First-principles data

In the lab, ZrAl3 (tetragonal, I4/mmm) at ambient pressure shows a band gap of 0 eV (a metal, no gap). We ran SCAN on tetragonal ZrAl$_{3}$ (at 7.5 GPa) and found that its calculated band gap is 0.00 eV.